trigonal Co2AlSi2 (P-3m1), substitutional iridium impurity at the aluminum site (IrAl), substituted fraction x = 1/6 by HSEsol → DOS near E_F (about ±0.4 eV) 0.260 states/eV per atom
cubic ScAu2Zn (Fm-3m), substitutional niobium impurity at the scandium site (NbSc), with 25% niobium by BEEF-vdW → DOS near E_F (about ±0.4 eV) 0.520 states/eV per atom
rhombohedral UCo3 (R-3m), substitutional niobium impurity at the uranium site (NbU) (20-fold site), with 11.1% niobium by PBEsol → DOS near E_F (about ±0.4 eV) 1.545 states/eV per atom
rhombohedral Nb3Mo3CuAl (R3), substitutional gold impurity at the copper site (AuCu), substituted fraction x = 1/4 by vdW-DF-cx → DOS near E_F (about ±0.4 eV) 1.075 states/eV per atom
tetragonal Ag2Zn2Sn (P4/mbm), substitutional gold impurity at the zinc site (AuZn), substituted fraction x = 1/12 by r2SCAN+D3(BJ)-ATM+SOC → DOS near E_F (about ±0.4 eV) 0.276 states/eV per atom
Sc4PtIn3 (P4/mmm), neutral Sc vacancy (12-fold site), 32-atom cell by TM → DOS near E_F (about ±0.4 eV) 0.780 states/eV per atom
CaNiGa6 (P4/mmm), In substituting for Ga (9-fold site), 1 in 24 by PBEsol → DOS near E_F (about ±0.4 eV) 0.281 states/eV per atom
tetragonal HfTiGe (I4/mmm) by r2SCAN → DOS near E_F (about ±0.4 eV) 0.834 states/eV per atom